Calculated properties

[r²SCAN] Zr3Co2Zn9 [Immm]: electrons per atom (filled shells, Zr 4d) = 3.6, band centre from the Fermi level (filled shells, Zr 4d) = -1.94 eV, electrons per atom (filled shells, Co 3d) = 8.0, band centre from the Fermi level (filled shells, Co 3d) = -2.12 eV, electrons per atom (filled shells, Zn 3d) = 9.9, band centre from the Fermi level (filled shells, Zn 3d) = -7.43 eV
[r²SCAN] Tm6Zn23 [Fm-3m]: electrons per atom (filled shells, Tm 5d) = 2.8, band centre from the Fermi level (filled shells, Tm 5d) = -2.13 eV, electrons per atom (filled shells, Zn 3d) = 10, band centre from the Fermi level (filled shells, Zn 3d) = -7.72 eV
[r²SCAN] SrZrO3 (strontium zirconate) [Pnma]: electrons per atom (filled shells, Zr 4d) = 1.8, band centre from the valence band top (filled shells, Zr 4d) = -2.56 eV, electrons per atom (filled shells, O 2p) = 5.1, band centre from the valence band top (filled shells, O 2p) = -1.50 eV
[r²SCAN] LaRuZn11 [C2/m]: electrons per atom (filled shells, Zn 3d) = 10, band centre from the Fermi level (filled shells, Zn 3d) = -7.57 eV